First-principles data

| compound | symmetry | case | theory | remark | net spin moment [Bohr magnetons per atom] |
|---|---|---|---|---|---|
| BaFe3NiC | P6/mmm | - | DFT (PBE) | - | 1.03 |
| Sr2SiMnO6 | No. 164 | - | DFT (PBE) | not the ground state | 0.30 |
| Pb2ZnCuO6 | No. 146 | - | PBEsol+D3(BJ) | doubtful: the run may have ended in a false, metastable or unconverged electronic or spin state | 0.00 |
| vanadium(IV) oxide(R) | - | +2% uniaxial strain along [001] | DFT-LDA | - | 0.26 |
| Sb2IrCoO6 | No. 99 | - | HSE06 hybrid DFT | - | 0.10 |
| V2SrBaO6 | No. 187 | - | DFT (PBE) | - | 0.05 |
| V3HgYO8 | No. 36 | - | PBE+U | - | 0.00 |
| TiF3 | - | sheet, -2% biaxial strain in its plane | WC | - | 0.25 |